Simulation summary

B2GP-PLYP-D3(BJ)//ωB97X-D3(BJ) gives gaseous MoCp2(OMe)2 (name: bis(cyclopentadienyl)dimethoxomolybdenum) (remark: not checked against measurements; a ground state's spin is unsure) an adiabatic electron affinity (rearranged anion) of 0.38 eV and a vertical detachment energy of the rearranged negative ion of 1.77 eV.
ωB97M-V//ωB97X-D3(BJ) predicts that gaseous (CH3)2SiHOSiH(CH2)CH3 (remark: not checked against measurements) has an electron affinity (adiabatic) of 1.38 eV.
PBE0-D3(BJ)//ωB97X-D3(BJ) gives gaseous AlF3(OMe2) (name: (dimethyl ether)trifluoroaluminium) (remark: not checked against measurements; the ion is at best metastable; a dipole-bound anion wouldn't show in this basis) an adiabatic EA (anion relaxes to weakly associated fragments) of -0.17 eV.
r²SCAN-D4//ωB97X-D3(BJ) predicts that gaseous nPrSH (name: 1-propanethiol) (remark: not checked against measurements; the ion is at best metastable) has an adiabatic EA (anion relaxes to weakly associated fragments) of -0.43 eV and a vertical detachment energy of the anion (weakly bound fragments) of 2.29 eV.